According to HISS, a (100) film of intermetallic Nb3W4Mo4 (ca. 14 Å thick, in the ordered crystal's own setting) has a density of electronic states g(E) within roughly 0.2 eV on either side of the Fermi level of 0.414 states/eV per atom.

At the rVV10 level, Hf2S3Se (Pm, monoclinic) (remark: doubtful: two programs disagree under rVV10) shows a direction-averaged hole mass m_h (harmonic mean) of 0.430 m_e.

According to HSE, NbMo4WCN5 (Pm) has a density of electronic states g(E) within roughly 0.4 eV on either side of the Fermi level of 0.342 states/eV per atom and a formation energy referenced to the Pm phases of NbW5CN5 and NbMo5CN5 of -11.68 meV atom⁻¹.

According to LDA, K2InTiCl6 (potassium indium titanium chloride) (R-3, rhombohedral) has a net spin moment of 0.1 μ_B/atom.

At the r²SCAN level, an As substitutional on Se (8-fold site) in CmSe2 (P4/nmm, tetragonal) (1/16 substitution) shows a density of electronic states g(E) within roughly 0.4 eV on either side of the Fermi level of 0.141 states/eV per atom and a largest local magnetic moment (spin contribution) of 6.808 Bohr magnetons.

According to LDA, the (11-20) facet of LaZnAsN (P63mc, hexagonal) (t_film = 8.0 Å) has a density of electronic states g(E) within roughly 0.2 eV on either side of the Fermi level of 0.688 states/eV per atom.

At the GGA-PBEsol level, Fe4IrAl5 (P4/mmm) shows a cell volume per atom of 12 Å³/atom.

At the HSE level, the (001) facet of intermetallic ScNiAl2 (Cmcm, orthorhombic) (t_film = 10.0 Å) shows a density of electronic states g(E) within roughly 0.2 eV on either side of the Fermi level of 0.408 states/eV per atom.

According to r²SCAN, the (110) facet of Li2BrI (I-42d, tetragonal) (t_film = 4.3 Å) has an ionization energy of 7.2 eV.

According to LDA, Y2Rh3Si (R-3m) has a density of electronic states g(E) within roughly 0.4 eV on either side of the Fermi level of 0.508 states/eV per atom.

According to r²SCAN, an In substitutional on Sn (site 2 of 3) in Sn3GeSi6 (R3m, rhombohedral) (1/12 substitution) (remark: doubtful: the moment doesn't fit the electron count, so bands are partly filled on this k-mesh) has a total spin moment m_s of the cell of 0.555 Bohr magnetons and a largest local magnetic moment (spin contribution) of 0.039 Bohr magnetons.

According to GGA-PBEsol, Cu2Al2S2TeSe (Pm, monoclinic) has a formation energy from the elements of -0.6 eV atom⁻¹.

At the r²SCAN level, the (110) facet of intermetallic YZr2Ga (Cmcm, orthorhombic) (t_film = 4.2 Å) shows a WF of 3.0 eV.

At the rev-vdW-DF2+U level, Ca6VO8 (calcium vanadium oxide) (Fm-3m, cubic) shows a spin polarization ratio near the Fermi energy of 100 % and a largest local magnetic moment (spin contribution) of 1.070 Bohr magnetons.

According to vdW-DF3-opt1, the (100) facet of intermetallic Ba2Sr3Ca4 (C2/m, monoclinic) (t_film = 8.3 Å) has a density of electronic states g(E) within roughly 0.2 eV on either side of the Fermi level of 1.486 states/eV per atom.

According to LDA, a neutral I-on-Te antisite defect in HfTeHI (R3m, rhombohedral) (28-atom supercell, referenced to the pure elements) (remark: doubtful: it includes the strain energy of another functional's geometry) has a defect formation enthalpy ΔH_f of 0.3 eV.

At the GGA-PBEsol level, the (11-20) facet of SrSbAsO6 (P312, trigonal) (t_film = 5.1 Å) shows a theoretical energy band gap of 2.7 eV.

At the r²SCAN level, a neutral Bi monovacancy in KBa2BiO (potassium barium bismuth oxide) (P4/mmm, tetragonal) (40-atom supercell, referenced to the pure elements) shows a defect formation enthalpy ΔH_f of 3.8 eV.

At the HSE03 level, the (11-20) facet of MgSn4Te5 (magnesium tin telluride) (R-3m, rhombohedral) (t_film = 6.6 Å) shows an ionization energy of 4.6 eV.

According to GGA-PBEsol, a (110) film of intermetallic GaSnBi (thickness of about 12 Å, with substitution of the outermost Ga by Al) (remark: doubtful) has a density of electronic states g(E) within roughly 0.2 eV on either side of the Fermi level of 0.474 states/eV per atom.

At the DSH level, a Se substitutional on O (site 2 of 2) in gold(III) phosphate (AuPO4) (C2/c, monoclinic) (12.5% Se doping) (remark: doubtful) shows a theoretical largest energy gap near the Fermi level of 3.503 eV.

At the PET-MAD-S 1.6 (machine-learned potential) level, a neutral La monovacancy (next to 6 S) in La3SeS2 (P-3m1, trigonal) (24-atom supercell, referenced to the pure elements) shows a defect formation enthalpy ΔH_f of 2.5 eV.

At the r2SCAN+rVV10 level, a Ni substitutional on Ta (site 1 of 2) in 4Hb-tantalum disulphide (25% Ni doping) shows a density of electronic states g(E) within roughly 0.4 eV on either side of the Fermi level of 0.403 states/eV per atom, a spin polarization ratio near the Fermi energy of -14.52 %, a total spin moment m_s of the cell of 0.908 Bohr magnetons and a largest local magnetic moment (spin contribution) of 0.238 Bohr magnetons.

According to LC-ωPBE, the neutral Cl self-interstitial in VH4O2Cl2 (C2/m, monoclinic) (45-atom supercell) (remark: not the ground state) has a theoretical energy of the lowest unoccupied state relative to the highest occupied state of 5.677 eV, a total spin moment m_s of the cell of 14 Bohr magnetons and a largest local magnetic moment (spin contribution) of 2.389 Bohr magnetons.